CdHgZn2S4 (P3m1), at 6 GPa by PBE => lowest optical phonon at the zone centre (negative if imaginary) 15.06 cm⁻¹
Zn₂SeTe (P4̄m2), +1% strain applied along the [110] axis by PET-MAD-S 1.6+D3(BJ) (machine-learned potential) => lowest optical phonon at the zone centre (negative if imaginary) 67.21 cm⁻¹
NiBrI, sheet by PET-OMat-S (machine-learned potential) => lowest optical phonon at the zone centre (negative if imaginary) 81.67 cm⁻¹
Fe₂Si₃ (P4̄c2) by PBEsol => lowest optical phonon at the zone centre (negative if imaginary) 57.03 cm⁻¹
GaInAsBi (R3m) by PBEsol+D3(BJ) => lowest optical phonon at the zone centre (negative if imaginary) 30.33 cm⁻¹
CuAu-type NaBi by PBEsol => lowest optical phonon at the zone centre (negative if imaginary) 109.3 cm⁻¹
PbGe₇ (I4̄2m) by MACE-MPA-0 (machine-learned potential) => lowest optical phonon at the zone centre (negative if imaginary) 57.76 cm⁻¹
NiCuSn₂ (Pmma) by SevenNet-l3i5 (machine-learned potential) => lowest optical phonon at the zone centre (negative if imaginary) 22.58 cm⁻¹
YCo3AlSi (P63/mmc) by MACE-MPA-0 (machine-learned potential) => lowest optical phonon at the zone centre (negative if imaginary) 30.99 cm⁻¹
Bi₅SbTe₆ (P3m1) by GFN1-xTB (tight binding) => lowest optical phonon at the zone centre (negative if imaginary) 15.45 cm⁻¹
HgMgSeTe (R3m) by PET-MAD-S 1.6+D3(BJ) (machine-learned potential) => lowest optical phonon at the zone centre (negative if imaginary) 36.44 cm⁻¹
CaPbPt₃O₈ (R3m) by MACE-MPA-0 (machine-learned potential) => lowest optical phonon at the zone centre (negative if imaginary) 70.04 cm⁻¹
MgZnGa₄O₈ (F4̄3m) by SevenNet-0+D3(BJ) (machine-learned potential) => lowest optical phonon at the zone centre (negative if imaginary) 117.2 cm⁻¹
SiGe (Ama2), +2% strain applied along the [010] axis by Tersoff (force field) => lowest optical phonon at the zone centre (negative if imaginary) 125.0 cm⁻¹
AlBNAs (R3m), -2.25% biaxial strain in the (10-10) plane, other dimensions held by PET-OMat-S (machine-learned potential) => lowest optical phonon at the zone centre (negative if imaginary) 137.7 cm⁻¹
Al₆PAs₂Sb₃ (P3m1), biaxial ε_∥ = +1.5%, (0001) plane by PBEsol => lowest optical phonon at the zone centre (negative if imaginary) 35.94 cm⁻¹